DFT results

Within PBEsol+DMFT, TaRe2MoP4 (P3m1) is found to have a largest paramagnetic-state d-shell local moment at long times of 0.104 μ_B, an instantaneous d-shell moment (maximum over sites) of 1.723 μ_B and a quasiparticle mass enhancement of 1.020.